Calculated properties

tetragonal Co4Sn (space group I4/m, tetragonal) was studied in DFT (r2SCAN), where its calculated bandgap equals 0.00 eV. tetragonal O6ReTi2 (space group P4_2/mnm, tetragonal) was studied in DFT (r2SCAN), where its calculated bandgap equals 0.00 eV.